First-principles data

We ran GGA-PBE on Hf2TaVO6 [No. 2] and found that its formation energy from the elements is -2.68 eV/atom. We ran r²SCAN on Ir2MoO6 [No. 149] and found that its formation energy from the elements is -1.32 eV/atom. When LaPd2In [No. 166] (nonmagnetic calculation) is calculated with r²SCAN, the elastic shear modulus is 30 GPa and the E-modulus is 80 GPa. When Pb3Zn3WO6(PO4)2 [No. 150] is calculated with DD-r2SCANH with spin-orbit coupling, the smallest vertical gap relative to the band gap E_g, both from DD-r2SCANH is 0.09 eV. When Zr5Nb3Cd2Al4 [Pmm2] is calculated with r²SCAN, the magnetic moment per atom is 0.00 μB/atom. When EuGa2 [No. 71] is calculated with r²SCAN, the magnetic moment per atom is 2.36 μB/atom. We ran r2SCAN+D3 on potassium hexabromoplatinate(IV) [No. 14] and found that its magnetic moment per atom is 0.00 μB/atom. We ran r2SCAN+rVV10 on Se4SCl2 [P1] and found that its density is 3.66 g/cm3, its E_compound − E_competing phases is 53 meV per atom and its cohesive energy per atom is 2.50 eV/atom. When NaAgHg2F6 [No. 146] is calculated with r2SCAN+rVV10, the elastic shear modulus is 12 GPa and the E-modulus is 33 GPa. When ScSbTe [No. 129] is calculated with r2SCAN+rVV10, the density is 6.45 g/cm3, the E_compound − E_competing phases is 53 meV per atom, the cohesive energy per atom is 4.17 eV/atom and the Fermi-level density of states is 0.17 per eV per atom. When U6Ni6Sb5As3 [No. 146] is calculated with r2SCAN+rVV10, the magnetic moment per atom is 0.60 μB/atom. We ran r²SCAN on KMn4AsS3 [No. 38] and found that its magnetic moment per atom is 0.00 μB/atom.